Simulation summary

crystal	symmetry	system	method	result
cubic As2 Se6 Zn3	I-43m, #217	temperature: 900, bands: hse06, carriers: electrons, doping: 19	AMSET without the carriers' screening of phonons (r2SCAN's bands fitted to HSE06's, with spin-orbit coupling)	AMSET thermopower at n = 10¹⁹ cm⁻³ and T = 900 K -442 μV K⁻¹; AMSET-calculated power factor (PF) at 900 K, maximised over electron concentration 5.3 μW/(cm K²); n-type PF_max at 900 K (AMSET, best axis) 5.3 μW/(cm K²); AMSET peak σS² along the most favourable axis divided by σS² along the least favourable axis at equal n-type doping and 900 K 1.0; peak n-type ZT at 900 K with an assumed lattice thermal conductivity 0.36
tetragonal I2 P1 Sb1 Zn4	I-42m, #121	temperature: 900, bands: hse06, carriers: electrons, doping: 19	AMSET without the carriers' screening of phonons (r2SCAN's bands fitted to HSE06's, with spin-orbit coupling)	AMSET thermopower at n = 10¹⁹ cm⁻³ and T = 900 K -325 μV K⁻¹; AMSET-calculated power factor (PF) at 900 K, maximised over electron concentration 10.4 μW/(cm K²); n-type PF_max at 900 K (AMSET, best axis) 10.4 μW/(cm K²); AMSET peak σS² along the most favourable axis divided by σS² along the least favourable axis at equal n-type doping and 900 K 1.0; peak n-type ZT at 900 K with an assumed lattice thermal conductivity 0.43
monoclinic Cd1 Cu2 S3 Si1 Te1	Cm, #8	-	AMSET without the carriers' screening of phonons (r2SCAN's bands fitted to HSE06's, with spin-orbit coupling)	AMSET thermopower at n = 10¹⁹ cm⁻³ and T = 900 K -262 μV K⁻¹; polar optical phonon scattering rate of electrons in the pure crystal at 900 K 108.3 per ps
chalcopyrite CuBTe2	-	temperature: 900, bands: hse06, carriers: electrons, doping: 19	AMSET without the carriers' screening of phonons (r2SCAN's bands fitted to HSE06's, with spin-orbit coupling)	AMSET thermopower at n = 10¹⁹ cm⁻³ and T = 900 K -481 μV K⁻¹; AMSET-calculated power factor (PF) at 900 K, maximised over electron concentration 92.4 μW/(cm K²); n-type PF_max at 900 K (AMSET, best axis) 114.1 μW/(cm K²); AMSET peak σS² along the most favourable axis divided by σS² along the least favourable axis at equal n-type doping and 900 K 1.4; peak n-type ZT at 900 K with an assumed lattice thermal conductivity 3.43
rhombohedral silver palladium oxide (Ag2PdO3)	R32, #155	temperature: 900, bands: hse06, carriers: electrons, doping: 19	AMSET without the carriers' screening of phonons (r2SCAN's bands fitted to HSE06's, with spin-orbit coupling)	AMSET thermopower at n = 10¹⁹ cm⁻³ and T = 900 K -564 μV K⁻¹; AMSET-calculated power factor (PF) at 900 K, maximised over electron concentration 33.4 μW/(cm K²); n-type PF_max at 900 K (AMSET, best axis) 45.8 μW/(cm K²); AMSET peak σS² along the most favourable axis divided by σS² along the least favourable axis at equal n-type doping and 900 K 5.3; peak n-type ZT at 900 K with an assumed lattice thermal conductivity 1.70
orthorhombic Ge2 S1 Se1	Pmc2_1, #26	temperature: 900, bands: hse06, carriers: electrons, doping: 19	AMSET without the carriers' screening of phonons (r2SCAN's bands fitted to HSE06's, with spin-orbit coupling)	AMSET thermopower at n = 10¹⁹ cm⁻³ and T = 900 K -506 μV K⁻¹; AMSET-calculated power factor (PF) at 900 K, maximised over electron concentration 36.6 μW/(cm K²); n-type PF_max at 900 K (AMSET, best axis) 52.1 μW/(cm K²); AMSET peak σS² along the most favourable axis divided by σS² along the least favourable axis at equal n-type doping and 900 K 2.2; peak n-type ZT at 900 K with an assumed lattice thermal conductivity 1.60
monoclinic Se3 Sn4 Te1	Pm, #6	temperature: 900, bands: hse06, carriers: electrons, doping: 19	AMSET without the carriers' screening of phonons (r2SCAN's bands fitted to HSE06's, with spin-orbit coupling)	AMSET thermopower at n = 10¹⁹ cm⁻³ and T = 900 K -430 μV K⁻¹; AMSET-calculated power factor (PF) at 900 K, maximised over electron concentration 51.3 μW/(cm K²); n-type PF_max at 900 K (AMSET, best axis) 96.2 μW/(cm K²); AMSET peak σS² along the most favourable axis divided by σS² along the least favourable axis at equal n-type doping and 900 K 4.2; peak n-type ZT at 900 K with an assumed lattice thermal conductivity 1.69
hexagonal lead cadmium oxide (Pb3Cd2O8)	P6_3mc, #186	temperature: 900, bands: hse06, carriers: electrons, doping: 19	AMSET without the carriers' screening of phonons (r2SCAN's bands fitted to HSE06's, with spin-orbit coupling)	AMSET thermopower at n = 10¹⁹ cm⁻³ and T = 900 K -238 μV K⁻¹; AMSET-calculated power factor (PF) at 900 K, maximised over electron concentration 3.5 μW/(cm K²); n-type PF_max at 900 K (AMSET, best axis) 3.8 μW/(cm K²); AMSET peak σS² along the most favourable axis divided by σS² along the least favourable axis at equal n-type doping and 900 K 1.3; peak n-type ZT at 900 K with an assumed lattice thermal conductivity 0.24
trigonal silver copper scandium selenide (AgCu2Sc3Se6)	P31m, #157	temperature: 900, bands: hse06, carriers: electrons, doping: 19	AMSET without the carriers' screening of phonons (r2SCAN's bands fitted to HSE06's, with spin-orbit coupling)	AMSET thermopower at n = 10¹⁹ cm⁻³ and T = 900 K -561 μV K⁻¹; AMSET-calculated power factor (PF) at 900 K, maximised over electron concentration 17.7 μW/(cm K²); n-type PF_max at 900 K (AMSET, best axis) 25.3 μW/(cm K²); AMSET peak σS² along the most favourable axis divided by σS² along the least favourable axis at equal n-type doping and 900 K 8.8; peak n-type ZT at 900 K with an assumed lattice thermal conductivity 1.00
sulvanite-type Cu3NbTe4	-	temperature: 900, bands: hse06, carriers: electrons, doping: 19	AMSET without the carriers' screening of phonons (r2SCAN's bands fitted to HSE06's, with spin-orbit coupling)	AMSET thermopower at n = 10¹⁹ cm⁻³ and T = 900 K -542 μV K⁻¹; AMSET-calculated power factor (PF) at 900 K, maximised over electron concentration 35.1 μW/(cm K²); n-type PF_max at 900 K (AMSET, best axis) 35.1 μW/(cm K²); AMSET peak σS² along the most favourable axis divided by σS² along the least favourable axis at equal n-type doping and 900 K 1.0; peak n-type ZT at 900 K with an assumed lattice thermal conductivity 1.92
wurtzite AlSb	-	temperature: 900, carriers: electrons, doping: 19	AMSET, without screening, in r2SCAN with spin-orbit coupling	AMSET thermopower at n = 10¹⁹ cm⁻³ and T = 900 K -529 μV K⁻¹
orthorhombic copper oxide (Cu2O3)	Fdd2, #43	temperature: 900, bands: hse06, carriers: electrons, doping: 19	AMSET without the carriers' screening of phonons (r2SCAN's bands fitted to HSE06's, with spin-orbit coupling)	AMSET thermopower at n = 10¹⁹ cm⁻³ and T = 900 K -541 μV K⁻¹; AMSET-calculated power factor (PF) at 900 K, maximised over electron concentration 80.4 μW/(cm K²); n-type PF_max at 900 K (AMSET, best axis) 115.3 μW/(cm K²); AMSET peak σS² along the most favourable axis divided by σS² along the least favourable axis at equal n-type doping and 900 K 2.4; peak n-type ZT at 900 K with an assumed lattice thermal conductivity 2.93
LaHTe	P-6m2	temperature: 900, bands: hse06, carriers: electrons, doping: 19	AMSET without the carriers' screening of phonons (r2SCAN's bands fitted to HSE06's, with spin-orbit coupling)	AMSET thermopower at n = 10¹⁹ cm⁻³ and T = 900 K -289 μV K⁻¹; AMSET-calculated power factor (PF) at 900 K, maximised over electron concentration 16.3 μW/(cm K²); n-type PF_max at 900 K (AMSET, best axis) 34.2 μW/(cm K²); AMSET peak σS² along the most favourable axis divided by σS² along the least favourable axis at equal n-type doping and 900 K 3.3; peak n-type ZT at 900 K with an assumed lattice thermal conductivity 0.48
hexagonal Ca1 Po1	P6_3/mmc, #194	temperature: 900, bands: hse06, carriers: electrons, doping: 19	AMSET without the carriers' screening of phonons (r2SCAN's bands fitted to HSE06's, with spin-orbit coupling)	AMSET thermopower at n = 10¹⁹ cm⁻³ and T = 900 K -443 μV K⁻¹; AMSET-calculated power factor (PF) at 900 K, maximised over electron concentration 17.2 μW/(cm K²); n-type PF_max at 900 K (AMSET, best axis) 19.9 μW/(cm K²); AMSET peak σS² along the most favourable axis divided by σS² along the least favourable axis at equal n-type doping and 900 K 1.7; peak n-type ZT at 900 K with an assumed lattice thermal conductivity 0.87
Ba3GaN3	P63/m	temperature: 900, bands: hse06, carriers: electrons, doping: 19	AMSET without the carriers' screening of phonons (r2SCAN's bands fitted to HSE06's, with spin-orbit coupling)	AMSET thermopower at n = 10¹⁹ cm⁻³ and T = 900 K -287 μV K⁻¹; AMSET-calculated power factor (PF) at 900 K, maximised over electron concentration 3.0 μW/(cm K²); n-type PF_max at 900 K (AMSET, best axis) 3.7 μW/(cm K²); AMSET peak σS² along the most favourable axis divided by σS² along the least favourable axis at equal n-type doping and 900 K 2.0; peak n-type ZT at 900 K with an assumed lattice thermal conductivity 0.23
cubic LaNiBi intermetallic	F-43m, #216	temperature: 900, bands: hse06, carriers: electrons, doping: 19	AMSET without the carriers' screening of phonons (r2SCAN's bands fitted to HSE06's, with spin-orbit coupling)	AMSET thermopower at n = 10¹⁹ cm⁻³ and T = 900 K -90 μV K⁻¹; AMSET-calculated power factor (PF) at 900 K, maximised over electron concentration 210.4 μW/(cm K²); n-type PF_max at 900 K (AMSET, best axis) 210.4 μW/(cm K²); AMSET peak σS² along the most favourable axis divided by σS² along the least favourable axis at equal n-type doping and 900 K 1.0; peak n-type ZT at 900 K with an assumed lattice thermal conductivity 2.67